O-vacancy defect in an a-In-W-O film composition of In:W = 14:1 (atomic), mean value over the sites / HISS (remark: a learned potential made the glass; not checked against measurements; single trapped electrons weren't searched, and may be lower in hybrids; some of its traps are shallow in r2SCAN, and may ionise in a larger cell; leaves out sites that trap nothing; at some sites another trap is over 1 eV lower) / transition level below conduction band (+2/0) -0.32 eV / transition level below conduction band (+2/0, after any downhill hop at each charge) -0.45 eV / transition level below conduction band (+2/0, with both charges kept at one site) 0.08 eV
oxygen interstitial defect in amorphous In-Ga-Zn oxide of metal composition In:Ga:Zn = 1:4:1, site whose q = 0 relaxed structure is a peroxide, cation distances 1.92 Å (Ga) and 1.95 Å (Ga) for one O, 2.03 Å (Ga) and 2.06 Å (Zn) for the other / HISS (remark: a learned potential made the glass; not checked against measurements, and a related check on crystals missed; a single hole may be bound too weakly; one site in one model; includes a lasting rearrangement of the glass) / transition level below conduction band (0/-1) 1.25 eV / transition level below conduction band (-1/-2) 2.05 eV / transition level above valence band (-1/-2) 1.95 eV
O interstitial in amorphous Ga-Zn-O (Ga:Zn = 1:2), site that relaxes to a peroxide ion in charge state 0, with one O bonded to two Ga at 1.94 and 1.94 Å and the second O to two Zn at 2.05 and 2.06 Å / HSE (remark: a learned potential made the glass; not checked against measurements, and a related check on crystals missed; a single hole may be bound too weakly; one site in one model; a lower form exists; includes a lasting rearrangement of the glass) / transition level below conduction band (-1/-2) 1.79 eV / transition level above valence band (-1/-2) 1.00 eV
2H-molybdenum disulphide in P63/mmc, Br atom occupying a S lattice site / DD-RSH-CAM (remark: this method missed its lab check) / transition level below conduction band (+1/0) 0.52 eV
interstitial H in amorphous In-Ga-Mg oxide (In:Ga:Mg = 1:1:1), 154-atom sample no. 4 / HSE06 (relaxed in HSE06) (remark: a learned potential made the glass; not checked against measurements; the RPA puts such levels lower in energy) / transition level below conduction band (+1/-1, between each charge's most stable site, counting only the hydride at -1) -0.55 eV / transition level below conduction band (+1/-1, between each charge's most stable site) -0.20 eV
hydrogen interstitial defect in amorphous In-Sn-Zn oxide of metal composition In:Sn:Zn = 4:1:1, N = 150 atoms, sample 6 / HSE06 (relaxed in HSE06) (remark: a learned potential made the glass; not checked against measurements; the RPA puts such levels lower in energy) / transition level below conduction band (+1/-1, between each charge's most stable site, counting only the hydride at -1) -1.48 eV / transition level below conduction band (+1/-1, between each charge's most stable site) -0.96 eV
oxygen interstitial defect in amorphous In-Ga-Zn oxide of metal composition In:Ga:Zn = 1:2:1, at a site where it rests at charge 0 as a peroxide ion, with O bonded to In at 2.11 Å, Zn at 2.11 Å, and O bonded to Ga at 1.85 Å, In at 2.32 Å / r²SCAN (remark: a learned potential made the glass; not checked against measurements, and a related check on crystals missed; a single hole may be bound too weakly; one site in one model) / transition level below conduction band (0/-1) 1.20 eV / transition level above valence band (0/-1) 0.51 eV / transition level above valence band (-1/-2) 0.55 eV
O2 as a molecular interstitial in an amorphous oxide with cation composition In:Ga = 3:1, next to a void, where at charge 0 it settles as molecular O2 in the triplet state, both O atoms lacking bonds to metal cations / HSE06 (relaxed in HSE06) (remark: a learned potential made the glass; not checked against measurements, and a related check on crystals missed; one site in one model) / transition level below conduction band (0/-1) 0.45 eV / transition level below conduction band (-1/-2) 0.22 eV
H interstitial in amorphous In-W-O (In:W = 5:1), N = 165 atoms, sample 3 / HISS (remark: a learned potential made the glass; not checked against measurements) / transition level below conduction band (+1/-1, between each charge's most stable site, counting only the hydride at -1) -0.22 eV / transition level below conduction band (+1/-1, between each charge's most stable site) 0.21 eV
oxygen interstitial defect in amorphous In-Ga-Zn oxide of metal composition In:Ga:Zn = 2:1:3, at a site where it rests at charge 0 as a peroxide ion, with O bonded to Zn at 1.95 Å, Zn at 2.13 Å, In at 2.24 Å, and O bonded to Zn at 2.02 Å, Ga at 2.16 Å, Zn at 2.47 Å / r²SCAN (remark: a learned potential made the glass; not checked against measurements, and a related check on crystals missed; the RPA puts such levels lower in energy; one site in one model) / transition level below conduction band (0/-2) 0.66 eV
hydrogen interstitial defect in amorphous In-Sn-Zn oxide of metal composition In:Sn:Zn = 1:1:1, N = 150 atoms, sample 5 / HSE06 (relaxed in HSE06) (remark: a learned potential made the glass; not checked against measurements; the RPA puts such levels lower in energy) / transition level below conduction band (+1/-1, between each charge's most stable site, counting only the hydride at -1) -0.98 eV / transition level below conduction band (+1/-1, between each charge's most stable site) -0.62 eV
substitutional Cl at the O site in a-InGaZnO with In:Ga:Zn = 3:1:1, mean value over the sites / DD-PBE0 (remark: a learned potential made the glass; not checked against measurements; some sites trap no further electrons; some of its traps are shallow in r2SCAN, and may ionise in a larger cell) / transition level below conduction band (+1/-1) -0.80 eV
interstitial O in amorphous InGaZnO4 of low density (4.75 g/cm³), at a site where it rests at charge 0 as a peroxide ion, with O bonded to Zn at 1.96 Å, Ga at 2.13 Å, and O bonded to Zn at 2.02 Å, In at 2.16 Å / DD-PBE0 (remark: a learned potential made the glass; not checked against measurements, and a related check on crystals missed; a single hole may be bound too weakly; one site in one model; a lower form of another sort isn't counted) / transition level below conduction band (-1/-2) 2.17 eV / transition level above valence band (-1/-2) 2.08 eV
H interstitial in amorphous In-Mg-O (In:Mg = 5:1), N = 145 atoms, sample 6 / r²SCAN (remark: a learned potential made the glass; not checked against measurements; the RPA puts such levels lower in energy) / transition level below conduction band (+1/-1, between each charge's most stable site, counting only the hydride at -1) -1.55 eV
hydrogen interstitial defect in amorphous In-Sn-Zn oxide of metal composition In:Sn:Zn = 3:1:2, N = 145 atoms, sample 6 / r²SCAN (remark: a learned potential made the glass; not checked against measurements; the RPA puts such levels lower in energy) / transition level below conduction band (+1/-1, between each charge's most stable site, counting only the hydride at -1) -1.28 eV / transition level below conduction band (+1/-1, between each charge's most stable site) -1.09 eV
O interstitial in amorphous In-Ga-O (In:Ga = 1:5), site where the 0 charge state forms a peroxide anion, each O coordinated to two Ga, at 1.97 and 2.01 Å for one O and 1.92 and 2.02 Å for the other / r²SCAN (remark: a learned potential made the glass; not checked against measurements, and a related check on crystals missed; a single hole may be bound too weakly; one site in one model; includes a lasting rearrangement of the glass; a lower form of another sort isn't counted) / transition level below conduction band (-1/-2) 1.84 eV / transition level above valence band (-1/-2) 0.08 eV